Relaxed structures from a DFT study of the etch step (*N)(*O)2Si(NH2) + HF(g) + HF(g) → (*N)(*O)2SiF + HF(g) + NH3(g) (HF replacing NH2, with a second HF as the proton's relay) on amorphous Si2N2O with 1.7 NH2, 3.4 OH and 3.4 NH per nm²

They can include metastable forms, forms that only their symmetry keeps from distorting, and reference structures, such as a clean host or a free molecule. Many lattices were held, and may come from another functional. Learned potentials proposed many of the starting structures, and made any amorphous part.

A slab (2 F, 26 H, 38 N, 18 O and 35 Si atoms), relaxed in r2SCAN+rVV10 with the first 43 atoms held:
119
Lattice="10.922 0 0 0.0679 10.7905 0 0 0 27.5" pbc="T T F"
H 0.708 9.594 6
H 10.115 7.177 6.79
N 0.896 10.101 6.853
H 7.609 5.787 6.981
H 4.85 7.588 7.139
H 3.106 3.447 7.18
H 0.412 4.178 7.151
H 6.426 8.573 7.28
H 3.903 5.499 7.486
H 7.761 3.693 7.649
O 9.733 1.228 7.785
H 4.053 0.94 7.923
N 7.094 8.241 7.956
Si 10.594 10.637 7.956
N 2.712 3.195 8.079
Si 4.576 6.609 8.206
Si 7.427 6.565 8.23
Si 10.137 7.73 8.165
N 9.49 9.339 8.226
N 7.232 0.273 8.261
Si 1.631 9.395 8.302
H 3.095 9.39 8.338
N 7.762 3.069 8.437
Si 1.142 3.917 8.402
H 6.286 0.528 8.525
Si 8.35 1.501 8.583
N 0.922 7.84 8.628
Si 3.59 1.934 8.909
Si 7.85 9.495 8.861
N 6.018 6.035 9.082
N 8.939 6.819 9.06
N 0.775 10.541 9.269
N 3.588 7.161 9.469
O 0.424 2.97 9.571
N 1.164 5.246 9.554
Si 1.85 6.815 9.665
O 4.874 2.335 9.835
O 2.588 1.441 10.069
Si 8.107 3.356 10.133
N 8.503 1.684 10.305
N 9.365 4.446 10.44
Si 9.002 6.091 10.548
Si 0.161 4.258 10.594
Si 1.458 0.439 10.607
N 7.655 9.656 10.612
Si 6.162 5.467 10.73
N 6.686 3.828 10.956
Si 3.833 7.179 11.19
Si 7.768 0.534 11.25
Si 5.567 2.564 11.285
O 10.338 6.6 11.292
N 2.103 7.255 11.347
O 2.453 10.035 11.266
N 7.523 6.311 11.392
O 4.795 5.891 11.501
N 0.43 1.04 11.881
N 6.261 1.102 11.951
O 4.385 8.379 12.142
Si 1.806 8.781 12.064
N 0.134 9.105 12.051
O 4.593 3.353 12.301
N 0.42 4.012 12.324
Si 7.96 9.214 12.326
Si 10.428 7.642 12.546
N 8.799 10.732 12.534
Si 10.468 10.608 12.669
Si 0.824 2.407 12.877
Si 8.004 6.428 13.033
N 8.83 7.921 12.969
N 2.443 2.219 13.341
Si 5.91 0.168 13.426
N 6.632 9.336 13.42
Si 3.651 3.379 13.585
Si 10.752 5.08 13.704
N 8.991 5.16 13.749
N 0.367 6.746 13.699
N 2.3 8.687 13.718
Si 3.976 8.983 13.664
N 4.302 10.696 13.742
O 3.164 4.829 14.091
O 10.892 2.128 14.274
N 6.882 6.469 14.306
O 10.741 10.446 14.29
Si 3.245 1.124 14.448
O 6.611 1.036 14.649
Si 6.444 8.115 14.742
O 6.812 3.727 14.759
Si 1.368 7.681 14.78
N 4.358 2.454 14.888
N 4.769 8.211 14.941
Si 7.721 5.082 14.968
N 0.605 4.565 15.149
Si 0.325 0.844 15.237
Si 6.011 2.411 15.23
H 4.232 7.499 15.432
N 2.007 0.712 15.55
H 0.372 3.637 15.474
Si 2.24 5.023 15.46
H 10.721 9.032 15.537
N 2.346 6.684 15.783
O 0.487 8.465 15.908
O 7.347 8.434 16.05
H 2.267 0.13 16.341
H 3.261 3.335 16.425
H 7.178 9.268 16.549
N 8.152 5.153 16.624
H 9.584 0.504 16.693
O 10.459 0.904 16.65
O 2.824 4.155 16.706
H 9.116 4.894 16.816
H 2.198 6.922 16.759
F 4.505 0.275 16.935
N 6.362 2.353 17.015
H 8.01 6.08 17.019
H 5.513 10.758 17.146
H 6.718 1.353 17.251
H 7.022 3.094 17.278
F 6.844 10.668 17.389
H 5.514 2.464 17.57
